DFT results

Q: What does optPBE-vdW give for ErTiGe (erbium titanium germanide) [P4/nmm, no. 129]?
A: The theoretical VBM–CBM gap is 0.00 eV.

Task: estimate the r²SCAN+D3(BJ) result for a neutral antimony-on-arsenic antisite defect in As2Bi3SbY6 [P-1, no. 2] (supercell of 36 atoms).
Answer: average DOS within approximately ±0.4 eV of the Fermi level 0.136 states/eV per atom

Q: What does DFT-HSE06 give for the (100) surface of Mn4Co3Ni intermetallic [I4/mmm, no. 139] (8.0 Å thick layer)?
A: The theoretical VBM–CBM gap is 0.00 eV.

Q: What does DFT-r2SCAN give for a neutral silver-on-tin antisite defect in BaAgSn intermetallic [P4/nmm, no. 129] (supercell of 24 atoms)?
A: The mean outward relaxation of the nearest neighbours around the defect is 0.234 Å and the displacement d_max of the most displaced host atom is 0.237 Å.

Task: estimate the DFT-HSE06 result for ZrTi3Ni4In2Sb2 [C2].
Answer: theoretical VBM–CBM gap 0.58 eV

Q: What does DFT-HSE06 give for MgLa2GeO6 [R-3]?
A: The theoretical largest E_g near the Fermi energy is 6.106 eV and the theoretical HOMO-LUMO energy gap ΔE_HL is 6.106 eV.

Q: What does DFT (LDA) give for a neutral C interstitial in RbCrC2O6 [R-3] (40-atom cell)?
A: The total spin magnetic moment of the cell is 12 μB and the highest spin magnetic moment among all atomic sites is 3.001 μB.

Task: estimate the r²SCAN+rVV10 result for a neutral native tellurium interstitial in WMo2VTe8 (tungsten molybdenum vanadium telluride) [P3m1, no. 156] (supercell of 36 atoms).
Answer: total spin magnetic moment of the cell 2.999 μB and highest spin magnetic moment among all atomic sites 1.329 μB

Task: estimate the DFT (LDA) result for a neutral molybdenum vacancy (site 3 of 4) in Mo4S2SeTe5 [P3m1, no. 156] (supercell of 36 atoms).
Answer: theoretical HOMO-LUMO energy gap ΔE_HL 0.000 eV

Q: What does DFT (LDA) give for an aluminum substitutional on silicon in Ta2RuSi2 (tantalum ruthenium silicide) [C2/m, no. 12] (1 out of 12) (remark: doubtful: it includes the strain energy of another functional's geometry)?
A: The ΔE_sub is 1.03 eV.

Q: What does DFT-HSE06 give for a neutral strontium vacancy (site 2 of 2) in SrAs (strontium arsenide) [P-6m2, no. 187] (supercell of 32 atoms)?
A: The theoretical largest E_g near the Fermi energy is 0.560 eV and the theoretical HOMO-LUMO energy gap ΔE_HL is 0.000 eV.

Task: estimate the DFT-PBEsol result for Zn substituting for Cd in BeCd4Te5 [I-4] (1 in 12).
Answer: ΔE_sub 0.00 eV

Q: What does DFT-HSE06 give for the (10-10) surface of La2Zn3Al6 [P-62m] (6.7 Å film)?
A: The average DOS within approximately ±0.2 eV of the Fermi level is 0.510 states/eV per atom.

Task: estimate the MVS result for MgTl2SiSe4 [I-42m].
Answer: direction-averaged hole mass m_h (harmonic mean) 0.552 m₀

Q: What does HISS give for the (010) surface of AsFeSe [P21/c, no. 14] (5.8 Å thick layer) (remark: doubtful: it includes the strain energy of another functional's geometry)?
A: The surface formation energy is 1.08 J/m2.

Task: estimate the DFT-HSE06 result for an yttrium substitutional on hafnium in a sheet of Hf3S4Se2 (1 out of 12) (remark: doubtful: the k-mesh, or the interpolation on it, may be too coarse).
Answer: theoretical largest E_g near the Fermi energy 1.763 eV

Task: estimate the vdW-DF3-opt1 result for a neutral arsenic vacancy (site 4 of 4) in MgPd4As2 (magnesium palladium arsenide) [P1, no. 1] (supercell of 28 atoms).
Answer: average DOS within approximately ±0.4 eV of the Fermi level 0.407 states/eV per atom

Q: What does revTPSS give for Cr12PdRh3 intermetallic [Fm-3, no. 202] (remark: doubtful: it includes the strain energy of another functional's geometry)?
A: The excess enthalpy over a mechanical mixture of Pm-3n Cr3Rh and Pm-3n Cr3Pd is 1.392 meV/atom.

Task: estimate the DFT-r2SCAN result for a neutral strontium vacancy in LiSrP (lithium strontium phosphide) [P4/nmm, no. 129] (24-atom supercell, elemental reference states).
Answer: formation energy E_f 4.13 eV

Q: What does RS-DDH give for CaAl2Po4 [I422]?
A: The theoretical VBM–CBM gap is 1.26 eV.

Q: What does EV93 give for a carbon substitutional on zinc in gahnite (zinc aluminate) (1 out of 8)?
A: The theoretical largest E_g near the Fermi energy is 2.988 eV and the theoretical HOMO-LUMO energy gap ΔE_HL is 2.988 eV.

Task: estimate the DFT-HSE06 result for Fe6PdPt intermetallic [P4/mmm, no. 123] (remark: doubtful: it includes the strain energy of another functional's geometry).
Answer: excess enthalpy over a mechanical mixture of Pm-3m Fe3Pt and Pm-3m Fe3Pd -26.01 meV/atom

Task: estimate the HSEsol result for the (101) surface of Pt2AgZn2 [P4/mbm] (10.5 Å film).
Answer: theoretical VBM–CBM gap 0.00 eV

Q: What does BEEF-vdW give for the (11-20) surface of Hf3Co2NiSi3 (hafnium cobalt nickel silicide) [P3m1, no. 156] (5.9 Å thick layer)?
A: The average DOS within approximately ±0.2 eV of the Fermi level is 0.890 states/eV per atom.

Q: What does vdW-DF give for the (11-20) surface of NaTl2CrCl6 [P-3m1] (13.8 Å film)?
A: The E_vac − E_CBM is 4.39 eV.

Task: estimate the MS2 result for a neutral tin-on-iridium antisite defect (site 2 of 3) in Sc2Ir3Sn2 intermetallic [R3m, no. 160] (supercell of 28 atoms).
Answer: average DOS within approximately ±0.4 eV of the Fermi level 0.296 states/eV per atom

Q: What does DFT-r2SCAN give for an aluminum substitutional on nickel in Ni3In2Se2 (nickel indium selenide) [R-3m, no. 166] (1 out of 12)?
A: The lattice parameter a is 5.455 Å, the unit cell dimension c is 14.31 Å, the average of the 2 shortest interatomic distances from the doping site is 2.410 Å and the change in average atomic volume is 1.941 %.

Q: What does MACE-MPA-0 (machine-learned potential) give for the (0001) surface of Sr3MnN3 (strontium manganese nitride) [P63/m, no. 176] (7.8 Å thick layer)?
A: The surface formation energy is 0.54 J/m2.

Q: What does sX-LDA give for CsHgFCl2 [P21/m] (remark: doubtful)?
A: The direction-averaged hole mass m_h (harmonic mean) is 3.562 m₀.

Q: What does rev-vdW-DF2 give for GeS4Se2Sn3Te2 [Cm, no. 8]?
A: The heat of formation is -0.27 eV per atom.

Task: estimate the DFT-HSE06 result for the (101) surface of Hf4NiAl intermetallic [P4/mcc, no. 124] (8.1 Å thick layer).
Answer: theoretical VBM–CBM gap 0.00 eV

Q: What does DFT-r2SCAN give for Al3GaN2P2 [P3m1, no. 156]?
A: The lattice parameter a is 3.503 Å and the unit cell dimension c is 11.54 Å.